Computed values

We ran DFT (PBE) on Ge5Si3 [Cm] (-4.5% biaxial strain in the (001) plane) and found that its total energy per atom referenced to zero strain is 48.97 meV per atom and its mean in-plane stress (negative in compression) is -7.874 GPa. When Pt$_2$Pd$_2$GeSi [No. 8] (uniaxial [010] strain of +2.4%) is calculated with DFT (PBE), the density of states within about 0.4 eV of the Fermi energy is 0.354 states/eV per atom.